Calculated properties

## freestanding Hf0.5Zr0.5O2 membrane with (111) faces and 5 cation layers, derived from the polar oIII polymorph (Pca2_1), polar axis c, Hf and Zr in alternate planes, with 1 × (OH⁻ added on the positive face and H⁺ added on the negative face) per 45 Å² cell
PBEsol on r2SCAN+rVV10 geometries results
remark: not checked against measurements
surface formation energy (mean of both faces, relative to the crystal and free H2O at 0 K): 0.97 J/m2
E − E_ref (ref.: bulk monoclinic P21/c with isolated H2O at 0 K): 328.8 meV per cation
energy of the parent bulk crystal relative to the bulk monoclinic (P21/c) phase: 55.2 meV per cation
reaction energy ΔE per +/− charge pair deposited on the surfaces of the adsorbate-free slab, with H2O as reactant (negative if downhill): -2.180 eV

## isolated slab with 6 metal-atom layers built from bulk P21/c ZrO2 in the (100) orientation, with 1 × (O replaced by 2 F) on each face per 28 Å² cell
r2SCAN+rVV10 results
remark: not checked against measurements
surface formation energy (mean of both faces, relative to the crystal and free HF and H2O at 0 K): 0.49 J/m2
formation energy relative to bulk monoclinic P21/c and gas-phase HF and H2O at 0 K: 141.9 meV per cation
E_sub per substitution of 2 F for one O on the pristine slab, using HF and producing H2O (negative when energetically favoured): -2.521 eV
absolute vacuum-level difference between the two surfaces: 0.01 eV
change in ionization potential relative to the bare film (from the bulk VBM, averaged over both surfaces): 1.18 eV

## freestanding HfO2 membrane with (111) faces and 5 cation layers, derived from the polar oIII polymorph (Pca2_1), polar axis c, 1×2 cell, with 1 × (O²⁻ added on the positive face and O²⁻ taken off on the negative face) per 90 Å² cell
LDA on r2SCAN+rVV10 geometries results
remark: not checked against measurements
surface formation energy (mean of both faces): 1.60 J/m2
relative energy with the bulk monoclinic (P21/c) phase set to zero: 497.8 meV per cation
energy of the parent bulk crystal relative to the bulk monoclinic (P21/c) phase: 48.6 meV per cation
energy change relative to the bare film per pair of surface charges added (negative = favorable): -0.743 eV
vacuum level on the side the polarization points toward minus that on the opposite side: 0.21 eV